{"compound": "amorphous oxide of Ga and Zn in the atomic ratio 1:5", "system": "O atom (of a hydroxyl; neighbours Zn at 2.06 Å (which has 4 O), Zn at 2.14 Å (5 O), Ga at 2.15 Å (5 O); H at 0.970 Å; 0.97 Å from the defect) at interstitial H (charge +1; as a hydroxyl; nearest metals Zn at 2.5 Å, Zn at 2.5 Å, Ga at 2.7 Å, Zn at 2.9 Å and Zn at 3.3 Å)", "method": "LAK on r²SCAN geometries", "remark": "such values missed their lab check; a learned potential made the glass", "oxygen-17 quadrupolar coupling C_Q [MHz]": -6.82, "asymmetry ηQ of the quadrupole coupling tensor": 0.32}
{"compound": "amorphous In-Zn oxide (In:Zn = 1:5)", "system": "O atom (neighbours Zn at 1.97 Å (which has 4 O), Zn at 2.01 Å (4 O), Zn at 2.01 Å (4 O), Zn at 2.10 Å (4 O); 2.02 Å from the defect) at an O vacancy (charge +2; the missing O was bonded to 4 Zn; nearest metals Zn at 1.9 Å, Zn at 2.0 Å, Zn at 2.1 Å, Zn at 2.9 Å and Zn at 3.3 Å)", "method": "LAK on r²SCAN geometries", "remark": "such values missed their lab check; a learned potential made the glass", "oxygen-17 quadrupolar coupling C_Q [MHz]": 1.82, "asymmetry ηQ of the quadrupole coupling tensor": 0.74}